Simulation summary

compound & system & method & remark & Hf IAO charge (ground state) [e] \\
\hline
a-HfO$_{2}$/a-SiO$_{2}$ stack & Hf atom (bonded to 6 O at 1.92 to 2.28 Å; 2.9 Å from the defect's centre; 0.4 Å into the amorphous HfO2 from the interface) at interstitial H (charge +1; 2.1 Å into the amorphous SiO2 from the interface) in a stack & HSE06 & one small model of the interface & 1.57 \\